We ran r²SCAN+rVV10//rev-vdW-DF2 on adsorbed N2O on Rh(111) with preadsorbed O at 9.9 atoms/nm² (in-plane cell area 1.01 nm²) (remark: the same calculation in rev-vdW-DF2 missed its lab check on clean surfaces; the search may have missed a lower arrangement of the layer; the slab's lower magnetic state isn't used) and found that its Ead (negative = bound) is -0.30 eV.